AlN(0001) surface with three F atoms per four surface Al atoms, Cl atom (bonded to Zr, and to Al of the surface; one of 2 alike) of intact adsorbed ZrCl4, surface coverage 1.00 nm⁻²
functional: r2SCAN+rVV10
remark: the slab has an unscreened polarization field; a bond of the surface opens
bond length Cl-Zr: 2.61 Å
bond length Cl-Al (to the surface): 2.29 Å
height above the adsorbate-free surface's top heavy atom: 0.6 Å

p(2×2) asymmetric-dimer reconstruction of clean Ge(100), Cl atom (bonded to Zr; one of 3 alike) of intact adsorbed ZrCl4, surface coverage 0.78 nm⁻²
functional: r2SCAN+rVV10
bond length Cl-Zr: 2.41 Å
height above the adsorbate-free surface's top heavy atom: 1.0 Å